With MACE-MPA-0 (machine-learned potential), we obtain for KVCl6 in F-43m, cubic a polycrystalline longitudinal elastic wave velocity v_l of 2.147 km s⁻¹, a transverse elastic wave velocity in the polycrystal of 1.133 km s⁻¹ and a Debye temperature derived from elastic moduli of 120.7 K.
Calculations on Sc6Sn2O in Fm-3m, cubic with PET-OMAD-S (machine-learned potential) yield a polycrystalline longitudinal elastic wave velocity v_l of 5.260 km s⁻¹, a transverse elastic wave velocity in the polycrystal of 2.920 km s⁻¹ and a Debye temperature derived from elastic moduli of 361.8 K.
With DFT-PBEsol, we obtain for BaCaNi2Ru2Ge4 in C222, orthorhombic a polycrystalline longitudinal elastic wave velocity v_l of 4.653 km s⁻¹, a transverse elastic wave velocity in the polycrystal of 2.688 km s⁻¹ and a Debye temperature derived from elastic moduli of 338.0 K.
With SevenNet-l3i5 (machine-learned potential), we obtain for KSrAs in F-43m, cubic a polycrystalline longitudinal elastic wave velocity v_l of 3.498 km s⁻¹, a transverse elastic wave velocity in the polycrystal of 1.838 km s⁻¹ and a Debye temperature derived from elastic moduli of 183.2 K.
Calculations on AlAsO4 in F-43m, cubic with PET-OMAD-S (machine-learned potential) yield a polycrystalline longitudinal elastic wave velocity v_l of 8.014 km s⁻¹, a transverse elastic wave velocity in the polycrystal of 3.591 km s⁻¹ and a Debye temperature derived from elastic moduli of 440.2 K.
With MACE-MPA-0 (machine-learned potential), we obtain for NiAuTe in F-43m, cubic a polycrystalline longitudinal elastic wave velocity v_l of 3.037 km s⁻¹, a transverse elastic wave velocity in the polycrystal of 0.987 km s⁻¹ and a Debye temperature derived from elastic moduli of 124.5 K.
Calculations on Rb4Li4TeSe3 in I4mm with DFT-PBEsol yield a polycrystalline longitudinal elastic wave velocity v_l of 3.257 km s⁻¹, a transverse elastic wave velocity in the polycrystal of 1.883 km s⁻¹ and a Debye temperature derived from elastic moduli of 206.9 K.
Calculations on IrIn2 in Fm-3m with SevenNet-0 (machine-learned potential) yield a polycrystalline longitudinal elastic wave velocity v_l of 3.251 km s⁻¹, a transverse elastic wave velocity in the polycrystal of 1.223 km s⁻¹ and a Debye temperature derived from elastic moduli of 147.1 K.
With DFT (LDA), we obtain for Zr4PN3 in Pm-3m a polycrystalline longitudinal elastic wave velocity v_l of 7.713 km s⁻¹, a transverse elastic wave velocity in the polycrystal of 4.471 km s⁻¹ and a Debye temperature derived from elastic moduli of 626.8 K.
Calculations on ordered ZrSi0.25Ge1.75 in Cm, monoclinic with DFT-PBEsol yield a polycrystalline longitudinal elastic wave velocity v_l of 5.714 km s⁻¹, a transverse elastic wave velocity in the polycrystal of 3.414 km s⁻¹ and a Debye temperature derived from elastic moduli of 432.8 K.
Calculations on Mg2Ni3PdAl2 in I4mm, tetragonal with DFT-PBEsol yield a polycrystalline longitudinal elastic wave velocity v_l of 5.565 km s⁻¹, a transverse elastic wave velocity in the polycrystal of 2.829 km s⁻¹ and a Debye temperature derived from elastic moduli of 398.5 K.
With PET-OMat-S (machine-learned potential), we obtain for HfFeCoGa in F-43m, cubic a polycrystalline longitudinal elastic wave velocity v_l of 5.209 km s⁻¹, a transverse elastic wave velocity in the polycrystal of 2.967 km s⁻¹ and a Debye temperature derived from elastic moduli of 412.0 K.
With DFT-PBEsol, we obtain for Ca4PoTe3 in Pm-3m, cubic a polycrystalline longitudinal elastic wave velocity v_l of 3.829 km s⁻¹, a transverse elastic wave velocity in the polycrystal of 2.233 km s⁻¹ and a Debye temperature derived from elastic moduli of 232.9 K.
Calculations on TaNbGe2Si2 in C2/m, monoclinic with DFT-PBEsol yield a polycrystalline longitudinal elastic wave velocity v_l of 6.425 km s⁻¹, a transverse elastic wave velocity in the polycrystal of 3.996 km s⁻¹ and a Debye temperature derived from elastic moduli of 529.7 K.
With PET-MAD-S 1.6 (machine-learned potential), we obtain for Sr2NF in Fd-3m, cubic a polycrystalline longitudinal elastic wave velocity v_l of 5.062 km s⁻¹, a transverse elastic wave velocity in the polycrystal of 3.071 km s⁻¹ and a Debye temperature derived from elastic moduli of 379.0 K.
Calculations on Cs2Rb2I3Br in Cm with DFT-PBEsol yield a polycrystalline longitudinal elastic wave velocity v_l of 2.132 km s⁻¹, a transverse elastic wave velocity in the polycrystal of 1.132 km s⁻¹ and a Debye temperature derived from elastic moduli of 102.5 K.
With PET-OMAD-S (machine-learned potential), we obtain for Y3PbC in Pm-3m, cubic a polycrystalline longitudinal elastic wave velocity v_l of 4.813 km s⁻¹, a transverse elastic wave velocity in the polycrystal of 2.996 km s⁻¹ and a Debye temperature derived from elastic moduli of 346.1 K.
Calculations on HfTaGe in Fmmm with DFT-PBEsol yield a polycrystalline longitudinal elastic wave velocity v_l of 4.863 km s⁻¹, a transverse elastic wave velocity in the polycrystal of 2.854 km s⁻¹ and a Debye temperature derived from elastic moduli of 362.9 K.
With DFT (LDA), we obtain for Al3P2As in Pmn2_1, orthorhombic a polycrystalline longitudinal elastic wave velocity v_l of 7.091 km s⁻¹, a transverse elastic wave velocity in the polycrystal of 3.952 km s⁻¹ and a Debye temperature derived from elastic moduli of 476.3 K.
With DFT-HSE06, we obtain for NbCuAg in P63/mmc a polycrystalline longitudinal elastic wave velocity v_l of 5.159 km s⁻¹, a transverse elastic wave velocity in the polycrystal of 2.787 km s⁻¹ and a Debye temperature derived from elastic moduli of 372.5 K.
With DFT-PBEsol, we obtain for BaAlAuGa2 in Imm2, orthorhombic a polycrystalline longitudinal elastic wave velocity v_l of 3.842 km s⁻¹, a transverse elastic wave velocity in the polycrystal of 2.127 km s⁻¹ and a Debye temperature derived from elastic moduli of 251.9 K.
With DFT-PBEsol, we obtain for Mg3CdTe2S2 in Cmm2, orthorhombic a polycrystalline longitudinal elastic wave velocity v_l of 4.152 km s⁻¹, a transverse elastic wave velocity in the polycrystal of 1.950 km s⁻¹ and a Debye temperature derived from elastic moduli of 215.5 K.
With DFT-PBEsol, we obtain for Be6Te5O in P31m, trigonal a polycrystalline longitudinal elastic wave velocity v_l of 5.045 km s⁻¹, a transverse elastic wave velocity in the polycrystal of 2.963 km s⁻¹ and a Debye temperature derived from elastic moduli of 368.0 K.
With DFT-r2SCAN, we obtain for Fr2Au6Se3S in Cm a polycrystalline longitudinal elastic wave velocity v_l of 1.507 km s⁻¹, a transverse elastic wave velocity in the polycrystal of 0.777 km s⁻¹ and a Debye temperature derived from elastic moduli of 81.62 K.
Calculations on LaLiZn2Al in Imm2 with DFT-PBEsol yield a polycrystalline longitudinal elastic wave velocity v_l of 4.112 km s⁻¹, a transverse elastic wave velocity in the polycrystal of 2.096 km s⁻¹ and a Debye temperature derived from elastic moduli of 259.4 K.
With DFT-PBEsol, we obtain for RbVN2 in Fd-3m a polycrystalline longitudinal elastic wave velocity v_l of 6.404 km s⁻¹, a transverse elastic wave velocity in the polycrystal of 3.076 km s⁻¹ and a Debye temperature derived from elastic moduli of 397.1 K.
With DFT-r2SCAN, we obtain for ScCu4In in F-43m, cubic a polycrystalline longitudinal elastic wave velocity v_l of 5.207 km s⁻¹, a transverse elastic wave velocity in the polycrystal of 2.902 km s⁻¹ and a Debye temperature derived from elastic moduli of 395.2 K.
Calculations on Ag2Al2SO3 in Pc, monoclinic with DFT-PBEsol yield a polycrystalline longitudinal elastic wave velocity v_l of 4.795 km s⁻¹, a transverse elastic wave velocity in the polycrystal of 2.092 km s⁻¹ and a Debye temperature derived from elastic moduli of 289.8 K.
Calculations on SrLaN4 in C2, monoclinic with DFT-PBEsol yield a polycrystalline longitudinal elastic wave velocity v_l of 5.128 km s⁻¹, a transverse elastic wave velocity in the polycrystal of 2.751 km s⁻¹ and a Debye temperature derived from elastic moduli of 375.1 K.
With DFT-PBEsol, we obtain for MgZn5CdO7 in Cm, monoclinic a polycrystalline longitudinal elastic wave velocity v_l of 5.727 km s⁻¹, a transverse elastic wave velocity in the polycrystal of 2.556 km s⁻¹ and a Debye temperature derived from elastic moduli of 371.9 K.
With N12, we obtain for half-Heusler HfIrBi in F-43m a polycrystalline longitudinal elastic wave velocity v_l of 3.965 km s⁻¹, a transverse elastic wave velocity in the polycrystal of 2.082 km s⁻¹ and a Debye temperature derived from elastic moduli of 249.1 K.
With DFT-PBEsol, we obtain for Tl3VSeS3 in R3m a polycrystalline longitudinal elastic wave velocity v_l of 2.465 km s⁻¹, a transverse elastic wave velocity in the polycrystal of 1.173 km s⁻¹ and a Debye temperature derived from elastic moduli of 132.1 K.